Within RPBE//rev-vdW-DF2, the reaction MoH2(EtCp)2* → MoH2(EtCp)* + (EtCp)* on Mo(110) precovered with 9.1 H per nm² (1.75 nm² surface supercell) (remark: an adsorbate's ring lies on the surface, and has nearly left its metal; only an estimate, as no saddle converged) is found to have an activation barrier relative to the adsorbed reactant of 0.45 eV.
Within rev-vdW-DF2, the reaction Al(iPr-amd)* → Al* + iPr-amd* on Al-terminated Ni2Al3(10-11) (iPr-amd: N,N'-diisopropylacetamidinate) (remark: this method missed its lab check; DFT didn't follow the whole path) is found to have an activation barrier relative to the adsorbed reactant of 0.83 eV.
the reaction Co(Me-amd)2* → Co(CH3NC(CH2)NCH3)(Me-amd)* + H* on Si-terminated CoSi2(111) precovered with 2.0 Me-amd per nm² (1.49 nm² cell, Me-amd: N,N'-dimethylacetamidinate) was studied in r2SCAN+rVV10//rev-vdW-DF2 (remark: the same calculation in rev-vdW-DF2 missed its lab check on clean surfaces' barriers; the layer rearranges into a higher form than its reference, and a lower one may exist; may be bound too weakly, as this method favours another spin), where its activation barrier relative to the adsorbed reactant equals 0.50 eV, its transition-state energy referenced to the vapor-phase reactant equals -1.64 eV and its E_TS(covered) − E_TS(clean), both relative to the gas phase equals 2.01 eV.
CH2NH* → CHNH* + H*, Al/Cu-terminated η2-CuAl(001), axes b < c < a was studied in optB88-vdW//rev-vdW-DF2 (remark: the same calculation in rev-vdW-DF2 missed its lab check), where its activation barrier relative to the adsorbed reactant equals 0.70 eV and its transition-state energy referenced to the vapor-phase reactant equals -1.59 eV.
the dissociation of adsorbed HCOOH into adsorbed CHOH and O on the Ru(0001) surface precovered with 1.9 MeCp ligands per nm² (1.59 nm² surface supercell) was studied in r2SCAN+rVV10//rev-vdW-DF2 (remark: the same calculation in rev-vdW-DF2 missed its lab check on clean surfaces' barriers), where its activation barrier relative to the adsorbed reactant equals 0.71 eV.
the reaction SiH3OCH(CH3)2* → SiH2OCH(CH3)2* + H* on Si/Ti-terminated C54-TiSi2(131) (axes a < b < c) was studied in rev-vdW-DF2 (remark: this method missed its lab check), where its activation barrier relative to the adsorbed reactant equals 0.00 eV and its transition-state energy referenced to the vapor-phase reactant equals -1.92 eV.
Cl loss from adsorbed SiH3Cl to give SiH3* and Cl* on the Co/Si termination of CoSi(100) after preadsorption of 4.3 PF3/nm² (1.17 nm² surface supercell) was studied in rev-vdW-DF2 (remark: this method missed its lab check on clean surfaces' barriers; it may split as it lands), where its activation barrier relative to the adsorbed reactant equals 0.73 eV.
the reaction CCF* → CF* + C* on Ir(100) was studied in RPBE//rev-vdW-DF2, where its activation barrier relative to the adsorbed reactant equals 0.99 eV.